compound; case; functional; remark; result
loss of one H atom from adsorbed N2H4 to the Ru(10-15) surface, leaving NH2NH* and H*, at an oxygen precoverage of 8.9 atoms per nm²; lateral cell area: 1.35 nm²; harmonic transition-state theory on rev-vdW-DF2; "this method missed its lab check on clean surfaces' barriers; the layer rearranges into a higher form than its reference, and a lower one may exist; the search may have missed a lower arrangement of the layer"; "log10 of the forward rate coefficient in s⁻¹ at 200 °C 0.9; log10 of the forward rate coefficient in s⁻¹ at 300 °C 3.1; log10 of the forward rate coefficient in s⁻¹ at 400 °C 4.6; base-10 logarithm of the per-site reverse rate constant in s⁻¹ at 300 °C and unit coverages 7.5"
step Rh(acac)3* → Rh(acac)2* + acac* on the (211) face of rhodium precovered by 5.6 NH adsorbates per nm²; 1.78 nm² cell, acac: acetylacetonate; harmonic transition-state theory on r²SCAN+rVV10//rev-vdW-DF2; "the same calculation in rev-vdW-DF2 missed its lab check on clean surfaces' barriers; DFT didn't follow the whole path; the slab's lower magnetic state isn't used; may be too fast, as any rise to the separated fragments isn't counted"; "log10 of the forward rate coefficient in s⁻¹ at 200 °C -0.2; log10 of the forward rate coefficient in s⁻¹ at 300 °C 1.8; log10 of the forward rate coefficient in s⁻¹ at 400 °C 3.3"
the reaction H2O* + Cl* → HCl* + OH* on Al/Cu-terminated η2-CuAl(001) (axes b < c < a); -; harmonic transition-state theory on RPBE//rev-vdW-DF2; a lower minimum lies just before the saddle; "log10 k_fwd (s⁻¹ per site, unit coverages) at 200 °C 5.0; log10 k_fwd (s⁻¹ per site, unit coverages) at 300 °C 6.5; log10 k_fwd (s⁻¹ per site, unit coverages) at 400 °C 7.6"
reaction Mo((CH3)3CN)2(N(CH3)2)2* → Mo((CH3)3CN)(N(CH3)2)2* + (CH3)3CN* on Si-terminated tetragonal MoSi2(112) precovered with 4.8 H per nm²; lateral cell area: 1.65 nm²; harmonic transition-state theory on rev-vdW-DF2; "this method missed its lab check on clean surfaces' barriers; may be too fast, as any rise to the separated fragments isn't counted"; "log10 of the forward rate coefficient in s⁻¹ at 200 °C -4.5; log10 of the forward rate coefficient in s⁻¹ at 300 °C -1.5; log10 of the forward rate coefficient in s⁻¹ at 400 °C 0.6; log10 of the reactive sticking probability at 300 °C, assuming no blocking by the layer -1.3"
Al(N(CH3)2)2(EtCp)* → Al(N(CH3)2)2* + (EtCp)* over IrAl(110), Al/Ir termination; -; harmonic transition-state theory on RPBE//rev-vdW-DF2; an adsorbate's ring lies on the surface, and has nearly left its metal; "log10 of the forward rate coefficient in s⁻¹ at 200 °C 7.7; log10 of the forward rate coefficient in s⁻¹ at 300 °C 8.8; log10 of the forward rate coefficient in s⁻¹ at 400 °C 9.5"
reaction Co(iPr-amd)2* → Co(CH3CH(CH2)NC(CH3)NCH(CH3)CH3)(iPr-amd)* + H* on Co/Si-terminated CoSi(100) precovered with 20.5 Co per nm²; 1.56 nm² cell, iPr-amd: N,N'-diisopropylacetamidinate; harmonic transition-state theory on RPBE//rev-vdW-DF2; "may include the slab's own magnetism; may be too fast, as any rise to the separated fragments isn't counted; may be bound too weakly, as this method favours another spin"; "log10 of the forward rate coefficient in s⁻¹ at 200 °C 5.2; log10 of the forward rate coefficient in s⁻¹ at 300 °C 6.5; log10 of the forward rate coefficient in s⁻¹ at 400 °C 7.4; log₁₀ of the surface reaction probability per collision from the gas phase at 300 °C -11.5"
SiH(CH3)3(ad) → Si(CH3)3(ad) + H(ad) on Cp/Mo(110) (Cp precoverage 2.3 × 10¹⁴ cm⁻²); lateral cell area: 1.75 nm²; harmonic transition-state theory on rev-vdW-DF2; "this method missed its lab check on clean surfaces' barriers; an adsorbed state may be short-lived; may be too fast, as any rise to the separated fragments isn't counted"; "log10 of the forward rate coefficient in s⁻¹ at 200 °C 11.0; log10 of the forward rate coefficient in s⁻¹ at 300 °C 11.2; log10 of the forward rate coefficient in s⁻¹ at 400 °C 11.2"
dissociation of adsorbed AlH(CH3)2 into adsorbed AlH(CH3) and CH3 on the Al/Sc-terminated Al3Sc(111) surface bearing 8.6 Cl atoms per nm²; lateral cell area: 1.16 nm²; harmonic transition-state theory on optB88-vdW//rev-vdW-DF2; the same calculation in rev-vdW-DF2 missed its lab check on clean surfaces' barriers; "log10 of the forward rate coefficient in s⁻¹ at 200 °C -1.7; log10 of the forward rate coefficient in s⁻¹ at 300 °C 0.7; log10 of the forward rate coefficient in s⁻¹ at 400 °C 2.3"
reaction cyclo[CCCHCHCH]* → CCHCHCHC* on Al-terminated D023-ZrAl3(110); -; harmonic transition-state theory on rev-vdW-DF2; this method missed its lab check on barriers; "log10 of the forward rate coefficient in s⁻¹ at 200 °C 3.2; log10 of the forward rate coefficient in s⁻¹ at 300 °C 5.0; log10 of the forward rate coefficient in s⁻¹ at 400 °C 6.3; log10(k_rev/s⁻¹) at 300 °C 10.0"
reaction SiH2Br2* → SiHBr2* + H* on Si-terminated ZrSi2(021) (axes c < a < b); -; harmonic transition-state theory on optB88-vdW//rev-vdW-DF2; the same calculation in rev-vdW-DF2 missed its lab check on barriers; "log10 of the forward rate coefficient in s⁻¹ at 200 °C 11.7; log10 of the forward rate coefficient in s⁻¹ at 300 °C 11.9; log10 of the forward rate coefficient in s⁻¹ at 400 °C 12.1; base-10 logarithm of the per-site reverse rate constant in s⁻¹ at 300 °C and unit coverages 1.8; log₁₀ of the surface reaction probability per collision from the gas phase at 300 °C -0.3"
reaction Hf(CH3O)(MeCp)2(CH3)(NH)* → Hf(CH3O)(MeCp)2(NH)* + CH3* on Hf/N-terminated HfN(100); -; harmonic transition-state theory on rev-vdW-DF2; this method missed its lab check on barriers; "log10 of the forward rate coefficient in s⁻¹ at 200 °C 8.7; log10 of the forward rate coefficient in s⁻¹ at 300 °C 9.4; log10 of the forward rate coefficient in s⁻¹ at 400 °C 9.9; base-10 logarithm of the per-site reverse rate constant in s⁻¹ at 300 °C and unit coverages -0.8"
the reaction AlCl3* → AlCl2* + Cl* on Al/Co-terminated CoAl(110) precovered with 3.3 CH2CHCH2 per nm²; 0.91 nm² cell; harmonic transition-state theory on r²SCAN+rVV10//rev-vdW-DF2; "the same calculation in rev-vdW-DF2 missed its lab check on clean surfaces' barriers; the barrier may be too high, as the path starts above the reactants' lowest state; the saddle has no imaginary mode on a rigid slab; the layer rearranges into a higher form than its reference, and a lower one may exist; the slab's lower magnetic state isn't used; may be too fast, as any rise to the separated fragments isn't counted"; "log10 of the forward rate coefficient in s⁻¹ at 200 °C 5.6; log10 of the forward rate coefficient in s⁻¹ at 300 °C 6.8; log10 of the forward rate coefficient in s⁻¹ at 400 °C 7.6; log10 of the reactive sticking probability at 300 °C, assuming no blocking by the layer 0.0"
cleavage of adsorbed cyclo[CH(SiH)CHCHCHCH] into adsorbed cyclopentadienyl and adsorbed SiH on the mixed Co/Si-terminated CoSi2(110) surface; -; harmonic transition-state theory on optB88-vdW//rev-vdW-DF2; the same calculation in rev-vdW-DF2 missed its lab check on barriers; "log10 of the forward rate coefficient in s⁻¹ at 200 °C 7.9; log10 of the forward rate coefficient in s⁻¹ at 300 °C 9.0; log10 of the forward rate coefficient in s⁻¹ at 400 °C 9.8; base-10 logarithm of the per-site reverse rate constant in s⁻¹ at 300 °C and unit coverages 5.5"
the reaction SiH2I2* → SiH2I* + I* on Si-terminated MnP-type RhSi(011) (axes b < a < c) precovered with 8.8 Cl per nm²; 1.58 nm² cell; harmonic transition-state theory on rev-vdW-DF2; "this method missed its lab check on clean surfaces' barriers; a lower path may have been missed"; "log10 of the forward rate coefficient in s⁻¹ at 200 °C 3.0; log10 of the forward rate coefficient in s⁻¹ at 300 °C 4.8; log10 of the forward rate coefficient in s⁻¹ at 400 °C 6.0; base-10 logarithm of the per-site reverse rate constant in s⁻¹ at 300 °C and unit coverages -3.0"
reaction Ir(acac)(CO)2* + O* → Ir(acac)(CO)* + CO2* on Ir(111) precovered with 7.4 O per nm²; 1.61 nm² cell, acac: acetylacetonate; harmonic transition-state theory on r²SCAN+rVV10//rev-vdW-DF2; "the same calculation in rev-vdW-DF2 missed its lab check on clean surfaces' barriers; the barrier may be too low, as DFT didn't follow the whole path; may be too fast, as any rise to the separated fragments isn't counted"; "log10 k_fwd (s⁻¹ per site, unit coverages) at 200 °C -5.2; log10 k_fwd (s⁻¹ per site, unit coverages) at 300 °C -1.7; log10 k_fwd (s⁻¹ per site, unit coverages) at 400 °C 0.7"
the reaction CH3CC* → CH2CC* + H* on Al/Cu-terminated θ-CuAl2(101); -; harmonic transition-state theory on RPBE//rev-vdW-DF2; -; "log10 of the forward rate coefficient in s⁻¹ at 200 °C 0.2; log10 of the forward rate coefficient in s⁻¹ at 300 °C 2.4; log10 of the forward rate coefficient in s⁻¹ at 400 °C 3.9; base-10 logarithm of the per-site reverse rate constant in s⁻¹ at 300 °C and unit coverages 3.9"
reaction Al(dmap)I2* → Al(dmap)I* + I* on Al/Ni-terminated NiAl(110); dmap: 1-dimethylamino-2-propoxide; harmonic transition-state theory on r²SCAN+rVV10//rev-vdW-DF2; "the same calculation in rev-vdW-DF2 missed its lab check on barriers; a bond is so stretched that an adsorbate may be little more than its pieces; the barrier may be too low, as DFT didn't follow the whole path"; "log10 of the forward rate coefficient in s⁻¹ at 200 °C 11.3; log10 of the forward rate coefficient in s⁻¹ at 300 °C 11.5; log10 of the forward rate coefficient in s⁻¹ at 400 °C 11.6"
Rh(CH2CHCH2)(CO)2* → Rh(CO)2* + CH2CHCH2* on the Al/Rh-terminated RhAl(110) surface with 15.8 preadsorbed Al atoms/nm²; lateral cell area: 1.01 nm²; harmonic transition-state theory on rev-vdW-DF2; "this method missed its lab check on clean surfaces' barriers; the surface itself rearranges; DFT didn't follow the whole path; the saddle is mainly another motion than the bond's breaking; may be too fast, as any rise to the separated fragments isn't counted"; "log10 of the forward rate coefficient in s⁻¹ at 200 °C 11.0; log10 of the forward rate coefficient in s⁻¹ at 300 °C 11.5; log10 of the forward rate coefficient in s⁻¹ at 400 °C 11.8; log₁₀ of the surface reaction probability per collision from the gas phase at 300 °C 0.0"
SiH3Cl(ads) → SiH3(ads) + Cl(ads) on Si-terminated NbSi2(10-12) at an Cl precoverage of 9.1 nm⁻²; lateral cell area: 1.53 nm²; harmonic transition-state theory on r²SCAN+rVV10//rev-vdW-DF2; "the same calculation in rev-vdW-DF2 missed its lab check on clean surfaces' barriers; the surface itself rearranges; the layer rearranges into a lower form than its reference; an adsorbed state may be short-lived; the layer has a lower arrangement that the search missed; the barrier may be too high, as the path starts above the reactants' lowest state; counts from the reactant's rearranged layer; the top may be too high, as its layer is in a higher form than the reactant's; the search may have missed a lower arrangement of the layer; may include a further rebuilding of the surface"; "log10 of the forward rate coefficient in s⁻¹ at 200 °C -20.1; log10 of the forward rate coefficient in s⁻¹ at 300 °C -14.7; log10 of the forward rate coefficient in s⁻¹ at 400 °C -11.0"
reaction Ta(N(CH3)2)2* → Ta(N(CH3)2)* + N(CH3)2* on Al-terminated Al3Ta(110) precovered with 17.2 Al per nm²; lateral cell area: 1.4 nm²; harmonic transition-state theory on rev-vdW-DF2; "this method missed its lab check on clean surfaces' barriers; a lower path, on which other bonds change too, may exist"; "log10 of the forward rate coefficient in s⁻¹ at 200 °C 3.9; log10 of the forward rate coefficient in s⁻¹ at 300 °C 5.5; log10 of the forward rate coefficient in s⁻¹ at 400 °C 6.7"
the reaction SiH3SiH2* → SiH3* + SiH2* on Ni-terminated δ-Ni2Si(100) (axes b < a < c) precovered with 13.4 Si per nm²; 1.05 nm² cell; harmonic transition-state theory on r²SCAN+rVV10//rev-vdW-DF2; "the same calculation in rev-vdW-DF2 missed its lab check on clean surfaces' barriers; the surface itself rearranges"; "log10 of the forward rate coefficient in s⁻¹ at 200 °C -3.9; log10 of the forward rate coefficient in s⁻¹ at 300 °C -1.0; log10 of the forward rate coefficient in s⁻¹ at 400 °C 1.0; base-10 logarithm of the per-site reverse rate constant in s⁻¹ at 300 °C and unit coverages -5.3"
the reaction SiH3CH3* → CH3* + SiH3* on Si-terminated PtSi(011) (axes b < a < c) precovered with 5.1 F per nm²; 1.58 nm² cell; harmonic transition-state theory on rev-vdW-DF2; "this method missed its lab check on clean surfaces' barriers; it may split as it lands"; "log10 of the forward rate coefficient in s⁻¹ at 200 °C -10.0; log10 of the forward rate coefficient in s⁻¹ at 300 °C -6.2; log10 of the forward rate coefficient in s⁻¹ at 400 °C -3.4"
the reaction Al(CH3)2(Cp)* → Al(CH3)(Cp)* + CH3* on Al-terminated Ni2Al3(10-11); -; harmonic transition-state theory on rev-vdW-DF2; "this method missed its lab check on barriers; an adsorbate's ring lies on the surface, and has nearly left its metal"; "log10 of the forward rate coefficient in s⁻¹ at 200 °C 8.4; log10 of the forward rate coefficient in s⁻¹ at 300 °C 9.5; log10 of the forward rate coefficient in s⁻¹ at 400 °C 10.4"
surface reaction MoP(PF3)(ads) → Mo(PF3)(ads) + P(ads) on the Mo/N-terminated (001) plane of β-Mo2N; -; harmonic transition-state theory on optB88-vdW//rev-vdW-DF2; "the same calculation in rev-vdW-DF2 missed its lab check on barriers; the saddle has no imaginary mode on a rigid slab; the barrier may be too low, as DFT didn't follow the whole path"; "log10 of the forward rate coefficient in s⁻¹ at 200 °C 3.4; log10 of the forward rate coefficient in s⁻¹ at 300 °C 5.1; log10 of the forward rate coefficient in s⁻¹ at 400 °C 6.2; base-10 logarithm of the per-site reverse rate constant in s⁻¹ at 300 °C and unit coverages 5.4"
surface reaction CH3N(C)CHCO_ads → CH3N(C)CH_ads + CO_ads over Co(0001); -; harmonic transition-state theory on r²SCAN+rVV10//rev-vdW-DF2; the same calculation in rev-vdW-DF2 missed its lab check on barriers; "log10 of the forward rate coefficient in s⁻¹ at 200 °C 4.0; log10 of the forward rate coefficient in s⁻¹ at 300 °C 5.6; log10 of the forward rate coefficient in s⁻¹ at 400 °C 6.8; base-10 logarithm of the per-site reverse rate constant in s⁻¹ at 300 °C and unit coverages 6.6"
reaction AlH(Me-amd)* → Al(Me-amd)* + H* on Cu(111); Me-amd: N,N'-dimethylacetamidinate; harmonic transition-state theory on rev-vdW-DF2; this method missed its lab check on barriers; "log10 of the forward rate coefficient in s⁻¹ at 200 °C 12.7; log10 of the forward rate coefficient in s⁻¹ at 300 °C 12.9; log10 of the forward rate coefficient in s⁻¹ at 400 °C 13.0; base-10 logarithm of the per-site reverse rate constant in s⁻¹ at 300 °C and unit coverages 11.9"
reaction Ru(acac)2(CO)2* → Ru(acac)(CO)2* + acac* on Al-terminated RuAl(100) precovered with 1.9 CH3CH(CH2)CH3 per nm²; 1.61 nm² cell, acac: acetylacetonate; harmonic transition-state theory on rev-vdW-DF2; "this method missed its lab check on clean surfaces' barriers; may be too fast, as any rise to the separated fragments isn't counted"; "log10 of the forward rate coefficient in s⁻¹ at 200 °C 12.8; log10 of the forward rate coefficient in s⁻¹ at 300 °C 13.1; log10 of the forward rate coefficient in s⁻¹ at 400 °C 13.1"
reaction HCl* → Cl* + H* on Si-terminated Mo3Si(110) precovered with 11.8 N per nm²; lateral cell area: 1.35 nm²; harmonic transition-state theory on r²SCAN+rVV10//rev-vdW-DF2; "the same calculation in rev-vdW-DF2 missed its lab check on clean surfaces' barriers; the surface itself rearranges; the layer rearranges into a lower form than its reference; an adsorbed state may be short-lived; the layer has a lower arrangement that the search missed; counts from the reactant's rearranged layer; the top may be too high, as its layer is in a higher form than the reactant's; may include a further rebuilding of the surface; the barrier may be far too high, as the top wasn't joined to the reactant; no saddle, as the path falls straight to the products"; "log10 of the forward rate coefficient in s⁻¹ at 200 °C 9.0; log10 of the forward rate coefficient in s⁻¹ at 300 °C 9.6; log10 of the forward rate coefficient in s⁻¹ at 400 °C 10.0"